Simulation summary

r²SCAN run on Au3Zn (space group I4/mmm) finished: density of states at the Fermi level with spin-orbit coupling = 0.23 per eV per atom